Simulation summary

compound  theory  d(ad–Ni), shortest, most stable site [Å]  had at the global-minimum site (zero at the clean surface's outermost atom) [Å]  q_Bader at the most stable adsorption site [e]  abs(μ_spin) on the adatom (Hirshfeld, lowest site) [Bohr magnetons]  hcp-hollow energy minus fcc-hollow energy [eV]
Cu adatom on Ni(111)  RPBE  2.41  1.90  0.07  0.04  0.017